diamond cubic Si [Fd-3m], substitutional Zn adjacent to substitutional N, charge 0, spin 1/2, about Cs symmetry, nucleus: Si with 4 Si at 2.36 to 2.38 Å, 2.36 Å from the atom with the most spin, mean of 2 alike by HSE06 (remark: the isotropic part lacks core polarization) -> ²⁹Si principal hyperfine coupling constant (smallest in magnitude) -6.25 MHz, ²⁹Si A-tensor principal component of second-largest magnitude -7.42 MHz, ²⁹Si HF tensor principal value A_ii (largest in magnitude) -25.2 MHz
3C-SiC [F-43m], missing C atom adjacent to N at the C position, 3C polytype, charge 0, spin 1/2, about Cs symmetry, nucleus: Si with 2 C at 2.01 to 2.02 Å and 3 Si at 2.37 to 2.64 Å, 2.63 Å from the atom with the most spin by HSE06 (remark: the isotropic part lacks core polarization) -> ²⁹Si principal hyperfine coupling constant (smallest in magnitude) 78.7 MHz, ²⁹Si A-tensor principal component of second-largest magnitude 97.2 MHz, ²⁹Si HF tensor principal value A_ii (largest in magnitude) 107 MHz
alpha-quartz SiO2 [P3221], interstitial Fe, charge +1, spin 3/2, about C2 symmetry, nucleus: Si with 4 O at 1.60 to 1.65 Å, 3.25 Å from the atom with the most spin, mean of 2 alike by HSE06 (remark: the isotropic part lacks core polarization) -> ²⁹Si principal hyperfine coupling constant (smallest in magnitude) 0.14 MHz, ²⁹Si A-tensor principal component of second-largest magnitude 0.19 MHz, ²⁹Si HF tensor principal value A_ii (largest in magnitude) -1.15 MHz